{"compound": "Y2O3(111) (bixbyite, Ia-3, fluorinated surface, 3.1 F/nm²)", "system": "reaction YI3* → Y vacancy + YI3(g) at a top Y atom (originally bonded to 3 O and 3 F), 1.94 nm² surface cell", "method": "HSE06-D3(BJ)//r2SCAN+rVV10", "remark": "not checked against measurements; a state may be metastable", "energy required for desorption of the etch product [eV]": 8.82}
{"compound": "clean monoclinic HfO2(-111)", "system": "ordered monolayer of the phosphonic acid C6H2F5O3P (R-PO(OH)2 → RPO3H* + H*, R = pentafluorophenyl, H* on a surface anion), 3.44 molecules/nm², 3 per cell", "method": "rev-vdW-DF2", "number of adsorbate–surface bonds averaged over the molecules [per molecule]": 2, "average length of the bonds between the molecule's oxygen and surface hafnium [Å]": 2.21}
{"compound": "As dangling bond with one As, one Ga and one In back-bond, its As atom replaced by Se, near the interface of Al2O3 on As-terminated In0.5Ga0.5As(001)", "system": "0.9 Å beneath the top (001) surface of In0.5Ga0.5As, As-terminated, in contact with Al2O3, interface 1", "method": "TASK", "remark": "one site in one model; one charge is only metastable; includes a wider rearrangement of the stack; the same calculation in HSE06 missed its lab check", "(-1/-2) charge transition level above the VBM of In0.5Ga0.5As [eV]": -0.14}
{"compound": "amorphous InGaZnO4 slab bearing 6.9 OH per square nanometer of surface", "system": "band of the O-H stretch of OH bonded to two Zn (one mode per cell) at the reacting site before the step O-H* + HfCl4 → O-HfCl3* + HCl, cell area 1.2 nm²", "method": "DFT-PBEsol", "remark": "such values missed their lab check in r2SCAN+rVV10; one small patch, and a learned potential made the glass", "harmonic vibrational frequency [cm-1]": 3642}